## In6As4SbP [Cm, No. 8]
HSEsol results
remark: doubtful: it includes the strain energy of another functional's geometry
mixing energy relative to In3As2Sb and In3As2P in the Imm2 structure: 7.928 meV/atom